{"formula": "VMn₂Ga", "sg": "Fm3̄m", "xc": "PBEsol", "remark": "doubtful", "energy of formation [eV per atom]": -0.26}
{"formula": "Cd6Te3S2Se", "sg": "Cm", "xc": "LDA", "remark": "doubtful: it includes the strain energy of another functional's geometry", "energy of formation [eV per atom]": -0.39}
{"formula": "magnesium telluride", "sg": "R3̄m", "case": "isolated sheet, 1L", "xc": "r2SCAN+D3(BJ)", "energy of formation [eV per atom]": -0.90}
{"formula": "HgSb₂Se₂Cl₂", "sg": "C2/m", "xc": "LDA", "remark": "doubtful: it includes the strain energy of another functional's geometry", "energy of formation [eV per atom]": -0.47}
{"formula": "Ir₄Ag₂Rh", "sg": "Cmcm", "xc": "PBEsol", "energy of formation [eV per atom]": 0.26}
{"formula": "BeHg₃Te₂S₂", "sg": "Amm2", "xc": "r2SCAN", "remark": "doubtful", "energy of formation [eV per atom]": -0.23}
{"formula": "Zr₃Rh₂PdAlIn₂", "sg": "Amm2", "xc": "SevenNet-l3i5 (machine-learned potential)", "energy of formation [eV per atom]": -0.74}
{"formula": "MnCoPd₂Ni₈", "sg": "P1̄", "xc": "HSE06", "remark": "doubtful: it includes the strain energy of another functional's geometry", "energy of formation [eV per atom]": -0.17}
{"formula": "ordered WAl₀.₅Ga₀.₅Se₄", "sg": "Cm", "xc": "PET-OMat-S+D3(BJ) (machine-learned potential)", "energy of formation [eV per atom]": -0.37}
{"formula": "ordered Mg₀.₂₅Cd₀.₆₂₅Hg₀.₁₂₅S", "sg": "Fmm2", "xc": "rev-vdW-DF2", "remark": "doubtful: it includes the strain energy of another functional's geometry", "energy of formation [eV per atom]": -0.85}
{"formula": "PdAuSn₆Sb₂", "sg": "C2", "xc": "r2SCAN+SOC", "remark": "doubtful: it includes the strain energy of another functional's geometry", "energy of formation [eV per atom]": -0.05}
{"formula": "Hf₃PAs", "sg": "Cmcm", "xc": "MS0", "remark": "doubtful: it includes the strain energy of another functional's geometry", "energy of formation [eV per atom]": -0.80}
{"formula": "ordered GeS₀.₂₅Se₀.₇₅", "sg": "P2₁/m", "xc": "rVV10", "energy of formation [eV per atom]": -0.30}
{"formula": "AgPSe", "sg": "Pnma", "xc": "r2SCAN-L", "remark": "doubtful: it includes the strain energy of another functional's geometry", "energy of formation [eV per atom]": -0.06}
{"formula": "CsHg2TlTeSe3", "sg": "P1", "xc": "PET-MAD-S 1.6+D3(BJ) (machine-learned potential)", "energy of formation [eV per atom]": -0.52}
{"formula": "CaPt₂In", "sg": "P6₃/mmc", "xc": "r2SCAN", "energy of formation [eV per atom]": -0.82}
{"formula": "Fe₂Ir", "sg": "C2/m", "xc": "MACE-MPA-0 (machine-learned potential)", "energy of formation [eV per atom]": 0.00}
{"formula": "Hf₄Se", "sg": "I4̄2d", "xc": "BEEF-vdW", "remark": "doubtful: it includes the strain energy of another functional's geometry", "energy of formation [eV per atom]": -0.37}
{"formula": "ordered Sn₁.₂₅Si₀.₇₅GeC", "sg": "Cm", "xc": "HSE06", "remark": "doubtful: it includes the strain energy of another functional's geometry", "energy of formation [eV per atom]": 0.41}
{"formula": "V₃WAl₂C₂", "sg": "P3m1", "xc": "PBEsol", "energy of formation [eV per atom]": -0.47}
{"formula": "Ti₂TaFe", "sg": "P4/mmm", "xc": "r2SCAN", "energy of formation [eV per atom]": -0.06}
{"formula": "Ti4GeC2Bi", "sg": "P-6m2", "xc": "HSE06", "remark": "doubtful: it includes the strain energy of another functional's geometry", "energy of formation [eV per atom]": -0.75}
{"formula": "Ag₃Sn", "sg": "Cmcm", "xc": "PET-OMat-S (machine-learned potential)", "energy of formation [eV per atom]": 0.02, "measured": "Ag3Sn (Pmmn): formation enthalpy -16.8 kJ/mol (298 K)"}
{"formula": "Rb₆AsBi", "sg": "P6̄m2", "xc": "r2SCAN", "energy of formation [eV per atom]": -0.43}